DFT results

r2SCAN predicts that In2Al3N2Sb3 (R3m) (remark: without LO-TO splitting) has a maximum zone-center phonon frequency (no LO-TO splitting) of 695 cm-1.

HSE12s predicts that MoCu (Pmma) (on the lattice of MoPt) has an average DOS within approximately ±0.2 eV of the Fermi level of 0.580 states/eV per atom and a Fermi-surface average of vF of 4.763 10⁵ m/s.

r2SCAN predicts that MnGaP2O8 (C2) (on the lattice of AlGaP2O8) has a calculated bandgap of 0.6 eV.

PBEsol predicts that YCu2GeSi (I4mm) has an atomic volume of 16 A^3/atom.